{"formula": "(10-10) surface of AlN, otherwise clean", "case": "reaction NH3(g) + C2H5* → NH2* + C2H6(g) (exchange with a surface group; the molecule's H atom bonds to the surface group's C atom, and the rest of the molecule stays on the surface) at a surface Al atom, a neighbouring N bears H, 1.23 nm² cell", "xc": "HSE06-D3(BJ)//r2SCAN+rVV10", "remark": "its k-points omit Γ, so the gap may be too wide", "calculated HOMO–LUMO gap of the thin slab before reaction (including surface states) [eV]": 4.07, "position of the slab's highest filled level on the vacuum scale prior to the reaction step [eV]": -6.13, "energy of the slab's lowest unoccupied state relative to the vacuum level before reaction [eV]": -2.06, "calculated thin-slab E_g at the TS including surface states [eV]": 3.70, "calculated thin-slab E_g including surface states after reaction and desorption of any gaseous byproduct [eV]": 3.81, "post-reaction HOMO level of the slab relative to E_vac (any gaseous by-product removed) [eV]": -5.61}
{"formula": "amorphous In-Ga-Zn oxide (In:Ga:Zn = 2:3:1)", "case": "O atom (bonded to 1 In and 2 Ga at 1.80 to 2.20 Å), defect-free, quenched sample 8", "xc": "HSE06 on r2SCAN geometries", "remark": "such values missed their lab check; a learned potential made the glass", "oxygen-17 quadrupolar coupling C_Q [MHz]": 5.61}
{"formula": "substitutional P on the Ni site in amorphous Ni50Ta50", "case": "mean over sites", "xc": "r²SCAN", "remark": "this method missed its lab check; a learned potential made the glass; only 2 sites gave a value; sites were chosen for an easy hop of the host's atom", "difference in vacancy-mediated diffusion activation energy from Ni self-diffusion, taken as barrier difference less vacancy binding energy [eV]": -0.71}
{"formula": "TaTiN2", "sg": "#141", "case": "Na interstitial, an ordered alloy", "xc": "RPBE on r2SCAN geometries", "remark": "not checked against measurements; it pushes an atom of Ti off its site", "solution energy of Na relative to bulk Na [eV]": 8.34}
{"formula": "C-type yttrium oxide", "case": "substitutional Hf on the Y site paired with the H interstitial, charge -1, spin 1/2, on the Y site with 6 O at a mean 2.28 Å, about C1 symmetry, nucleus: Y with 6 O at 2.24 to 2.39 Å, 3.81 Å from the atom with the most spin", "xc": "HSE", "remark": "hardly checked against measurements for such a metal; the orbital term is left out, and may be large; the isotropic part lacks core polarization", "⁸⁹Y isotropic hyperfine coupling constant [MHz]": -21.9, "A_dip(⁸⁹Y) (A∥ = A_iso + 2A_dip) [MHz]": -2.68}
{"formula": "amorphous InGaZnO4 with an amorphous Al2O3 overlayer", "case": "Al atom (bonded to 4 O at 1.72 to 1.87 Å; bonded to the added O; 3.8 Å into the amorphous Al2O3 from the interface) at interstitial O (charge 0; 2.3 Å into the amorphous Al2O3 from the interface) in a stack", "xc": "r2SCAN ΔSCF on HSE06 geometries", "remark": "atoms' shifts narrowly missed their lab check; one small model of the interface; includes a wider rearrangement of the stack; atoms move off their sites; the frozen core made Al's shifts 12% off in test molecules", "Al 2p core-level shift relative to the same atom in the defect-free structure [eV]": 0.80}
{"formula": "hydroxylated monoclinic ZrO2(-111) surface (4.5 bridging OH/nm²)", "case": "intact adsorbed HfBr4, coverage 0.75 per nm²", "xc": "r2SCAN on r2SCAN+rVV10 geometries", "remark": "a bond of the surface opens", "change in vacuum level on adsorption (after minus before) [eV]": 1.24}
{"formula": "clean m-HfO2(001)", "case": "Ru atom (bonded to 4 O, and to O of the surface) of intact adsorbed RuO4, coverage 0.95 per nm²", "xc": "r2SCAN on r2SCAN+rVV10 geometries", "remark": "the surface is metastable, as it has a lower form; a bond of the surface opens", "ground-state q_Bader(Ru) [e]": 1.95}